crystal; symmetry; method; remark; highest Γ-point phonon frequency [cm⁻¹]
hexagonal HfSe; P-6m2, #187; DFT (r2SCAN); without LO-TO splitting; 216